First-principles data

Calculations on Cr3Mo3Si2 (space group R32) with MACE-MPA-0 (machine-learned potential) yield an average volume per atom of 13.2 Å³ per atom.